First-principles data

Formula & Space group & System & Theory & Result \\
\hline
Bi5Ru2O12 & C2/m & (20-1) surface & DFT-r2SCAN & surface energy γ 0.5 J m⁻² \\
AgBiO2 & P21/m, No. 11 & - & DFT-r2SCAN & G 17 GPa; Young's modulus E 45 GPa \\